Simulation summary

RPBE//rev-vdW-DF2 gives the surface reaction H$_2$O* → OH* + H* on the (211) face of rhodium at an initial methylcyclopentadienyl (MeCp) coverage of 1.7 nm⁻² (supercell area of 1.78 nm²) (remark: the layer rearranges into a lower form than its reference; the layer has a lower arrangement that the search missed; counts from the reactant's rearranged layer) a transition-state energy relative to the adsorbed reactant of 0.81 eV. G0W0@ωB97X-D3(BJ)//ωB97X-D3(BJ) gives gaseous Pd(PMe3) (name: (trimethylphosphine)palladium) (remark: not checked against measurements) a binding energy of occupied level 1, counted from the highest, with levels of like energy grouped of 6.7 eV, a binding energy of occupied level 2, counted from the highest, with levels of like energy grouped of 7.5 eV, a binding energy of occupied level 3, counted from the highest, with levels of like energy grouped of 7.9 eV, a binding energy of occupied level 4, counted from the highest, with levels of like energy grouped of 10.6 eV, a binding energy of occupied level 5, counted from the highest, with levels of like energy grouped of 11.8 eV and a binding energy of occupied level 6, counted from the highest, with levels of like energy grouped of 13.6 eV. PBEsol on rescaled r2SCAN geometries gives F migration by the interstitial mechanism in ZrB2 (space group P6/mmm) (remark: not checked against measurements) a migration barrier for 3D diffusion without ZPE correction of 1.49 eV and an energy barrier to diffusion in 3D with zero-point vibrational energy from r2SCAN of 1.45 eV. PBEsol on r2SCAN geometries gives Cr$_{i}$ in RuSi (space group Pm$\bar{3}$m, cubic) (remark: not checked against measurements; it pushes an atom of Si off its site) an E$_{sol}$(Cr) vs. bulk Cr of 6.80 eV. HSE06 hybrid DFT predicts that Rh$_{Ga}$ in InGaZnO$_4$ (space group P2/m, monoclinic) (Ga and Zn ordered in rows, charge 0, spin 1, about Cs symmetry, nucleus: Zn with 4 O at 1.97 to 1.99 Å, 3.36 Å from the atom with the most spin, mean of 2 alike) (remark: the isotropic part lacks core polarization) has a ⁶⁷Zn Fermi contact parameter a of 1.92 MHz and a ⁶⁷Zn dipolar hyperfine coupling T (A∥ = a$_{iso}$ + 2T) of 0.50 MHz. binary-encounter-Bethe (BEB) theory on Hartree-Fock orbitals with an ωB97M-V threshold predicts that gaseous GeCl3(NEtMe) (name: trichloro(ethylmethylamino)germane) (remark: this method missed its lab check) has a peak electron-impact total ionization cross section (TICS) of 21.4 Å². r2SCAN+rVV10 predicts that the etch step CF4(g) → CF3 (near the surface, with no covalent bond to it) + F (on 1 Cu), with the surface's Cu-Cu and Cu-Cu formed (CF4 breaking its C-F bond) on bare Cu2O(111) (1.24 nm² cell) (remark: the surface is metastable, as it has a lower form; charges from the smooth valence density) has a combined Bader charge at the saddle point of the atoms originally in the gas phase of -0.53 e and an overall Bader (AIM) charge on the atoms of gas-phase origin with the products adsorbed on the surface of -0.71 e. HSE06 on r2SCAN geometries predicts that an H atom (neighbours Zn at 1.75 Å (which has 3 O), In at 1.91 Å (5 O); nearest O at 2.40 and 2.52 Å) at an O vacancy holding two H (charge 0; as two H on metals; the missing O was bonded to 1 Ga and 3 Zn; nearest metals Ga at 1.6 Å, Zn at 2.1 Å, Zn at 2.2 Å, Zn at 2.7 Å and Zn at 3.4 Å) in amorphous In-Ga-Zn oxide (In:Ga:Zn = 1:3:6) (remark: such values missed their lab check, which had only other elements; a learned potential made the glass; the sign means little, as η is near 1) has a quadrupolar coupling C_Q(²H) of 0.033 MHz and a quadrupole asymmetry parameter η of 0.97. r2SCAN+rVV10 predicts that Al4 on θ-TaN(0001) terminated by a full NH layer in place of the next N (adsorbed without reacting with the surface) (remark: this method missed its lab check; rests on an intact structure that is metastable against reacting with the surface; the program warned about an electronic state; the slab's magnetism may be an artefact; an idealized termination) has a heaped or upright minus flat-lying energy difference of -0.91 eV. PBEsol on r2SCAN geometries predicts that hafnium in place of an tantalum atom in amorphous TaB$_2$ (site-averaged) (remark: not checked against measurements; a learned potential made the glass; sites were chosen for an easy hop of the host's atom) has a binding energy to a neighboring Ta vacancy (positive = attractive) of 0.14 eV, a vacancy-mediated migration barrier into an adjacent Ta vacancy of 1.89 eV and a vacancy-hop activation energy relative to Ta self-diffusion (migration barrier difference minus binding energy) of -0.21 eV. BEEF-vdW + harmonic transition-state theory on rescaled rev-vdW-DF2 geometries and vibrations predicts that F out-diffusion at the Ru(10$\bar{1}$1) surface (1.5 × 10¹⁴ F atoms/cm², migration from the most favorable site 2.15–4.3 Å deep to the most favorable one no deeper than 2.15 Å) (remark: not checked against measurements; metastable, as a structure with a displaced host atom lies lower; the saddle leads to a state with a displaced host atom) has a log₁₀ rate constant (s⁻¹) at 200 °C of 7.6, a log₁₀ rate constant (s⁻¹) at 300 °C of 8.6 and a log₁₀ rate constant (s⁻¹) at 400 °C of 9.3. r2SCAN on HSE06 geometries predicts that the O$_{P}$–H$_{i}$ pair in zinc-blende GaP (space group F$\bar{4}$3m, cubic) (charge +1, spin 1/2, about Cs symmetry, nucleus: Ga with 1 H at 2.19 Å and 3 P at 2.33 to 2.34 Å, with the most spin) (remark: this charge is never the stable one; the isotropic part lacks core polarization; in a test radical the isotropic part was over 25% off the all-electron value) has an A$_{iso}$(⁶⁹Ga) of 718 MHz and an anisotropic part (A∥ − a$_{iso}$)/2 of the ⁶⁹Ga hyperfine interaction of 101 MHz.